Simulation summary

At the DD-RSH-CAM level, lithium at the hafnium position in ferroelectric orthorhombic hafnium(IV) oxide (remark: this charge state isn't settled) shows a nearest-neighbour distance dNN of Li (neighbour: O), charge +3 of 1.78 Å and a Li displacement from the ideal lattice site, charge state +3 of 0.63 Å.